DFT results

low-density non-crystalline InGaZnO4 (mass density 5.24 g/cm³), O atom (bonded to 1 Ga and 2 Zn; 2.87 Å from the defect) at interstitial H (charge -1; as H on metal; nearest metals Zn at 1.6 Å, Zn at 1.8 Å, Zn at 3.3 Å, Ga at 3.4 Å and Ga at 3.7 Å); DFT-r2SCAN (remark: such values missed their lab check; a learned potential made the glass; usually not the lowest form at this charge); C_Q(¹⁷O) 4.50 MHz; η_Q 0.24